Computed values

Formula, Symmetry, Theory, Remark, Formation energy [eV/atom]
ordered In0.5Al0.5ScO3, Cm, r²SCAN, -, -3.10
Ti4In3, P63/m, PBEsol, -, -0.13
SrCu2Se2, P-3m1, N12, doubtful: it includes the strain energy of another functional's geometry, -0.75
Mo6Ag, Fmmm, PET-OMAD-S (machine-learned potential), -, 0.13
Cs2Li3Br5, C2/m, PBEsol, -, -1.76
ordered BTe0.25Se0.75S, P1, r²SCAN, doubtful: it includes the strain energy of another functional's geometry, -0.24
Zr4Sn2CN, P-3m1, PET-OMAD-S (machine-learned potential), -, -1.10
FePt8, I4/mmm, PBEsol, -, -0.11